DFT results

We ran PBEsol on trigonal W2CO (11-20) (P3m1) (film 5.9 angstroms in thickness) and found that its surface formation energy is 1.3 J/m2. We ran PBE+D3(BJ) on a two-dimensional (2D) nanosheet of trigonal RhAsI (P3m1) (3L) and found that its cleaving energy is 0.8 J/m2.